We ran r2SCAN meta-GGA on Ta segregated to the coincidence interface between Ru(0001) and N-terminated wurtzite AlN(000-1) (1 solute per 0.76 nm², 4:3 surface unit cell match, twist angle 30°, AlN strain 0.5% and 0.5%) (remark: not checked against measurements; an idealized interface, with no sites tried inside the AlN; includes a transfer of charge that parted faces wouldn't have) and found that its E_seg^FS, solute from a bulk substitutional site in Ru to the AlN fracture surface (negative = binding) is -2.78 eV. When Ta at the Ru(0001)/N-terminated WC-type TaN(0001) coincidence interface (1 solute per 1.01 nm², 16:13 surface unit cell match, twist angle 13.9°, TaN strain 2.2% and 2.2%) is calculated with r2SCAN meta-GGA (remark: not checked against measurements; an idealized interface, with no sites tried inside the TaN; the fracture surfaces are metastable), the ΔE_seg (free surface) for a solute moving from a bulk Ru substitutional site onto the Ru fracture surface, negative if bound is -0.49 eV. When the S-doped (20-21)[1-210] symmetric tilt GB in hcp Ru (one solute per 0.72 nm² of boundary area) is calculated with r2SCAN meta-GGA (remark: not checked against measurements; the host has moments that may be an artifact), the segregation energy to the free surface, referenced to a substitutional solute in bulk Ru, most favourable site on either fracture surface (negative favours segregation) is -5.13 eV. We ran r2SCAN meta-GGA on F at the Ru(0001)/TiN(111) coincidence interface with N-terminated TiN (1 solute per 1.01 nm², 16:13 surface unit cell match, twist angle 13.9°, TiN strain 0.3% and 0.3%) (remark: not checked against measurements; an idealized interface, with no sites tried inside the TiN) and found that its E_seg^FS, solute from a bulk substitutional site in Ru to the TiN fracture surface (negative = binding) is -5.77 eV. When Al at the Ru(0001)/Si-terminated 3C-SiC(111) coincidence interface (1 solute per 0.76 nm², 4:3 surface unit cell match, twist angle 30°, SiC strain 1.4% and 1.4%) is calculated with r2SCAN meta-GGA (remark: not checked against measurements; an idealized interface, with no sites tried inside the SiC; a lower, rearranged form on a fracture surface isn't counted), the ΔE_seg (free surface) for a solute moving from a bulk Ru substitutional site onto the Ru fracture surface, negative if bound is -1.05 eV.